At the r2SCAN+rVV10 level, a-Ga0.95Mg0.05O1.475 (remark: a learned potential made the glass) shows a constant-volume specific heat (harmonic approximation, 500 K) of 0.598 J/(g K) and a constant-volume specific heat (harmonic approximation, 600 K) of 0.620 J/(g K).

At the HSE06 level, Ga replacing Al (Ga_Al) in a-O0.625Al0.25Hf0.125 (remark: this method failed its lab check; a learned potential made the glass; the carrier often lies away from the defect) shows a SD of the (+1/0) level above EV over sites of 0.29 eV.

According to HSE06, Pd replacing Al (Pd_Al) in a-O0.6Al0.4 (remark: this method missed its lab check; a learned potential made the glass) has a std. dev. over sites, vertical level vs. VBM, +1 → 0 of 0.46 eV, a std. dev. over sites, vertical level vs. VBM, 0 → +1 of 0.25 eV, a std. dev. over sites, vertical level vs. VBM, 0 → -1 of 0.48 eV, a std. dev. over sites, vertical level vs. VBM, -1 → 0 of 0.54 eV, a std. dev. over sites, vertical level vs. VBM, -2 → -1 of 0.69 eV and a std. dev. over sites, vertical level vs. VBM, -3 → -2 of 0.43 eV.

At the r2SCAN with HSE06's shift level, a-Ta0.52Y0.48O2.02 (remark: a learned potential made the glass) shows a calculated E_Tauc of 5.045 eV and an index of refraction (n) for 633 nm light of 2.054.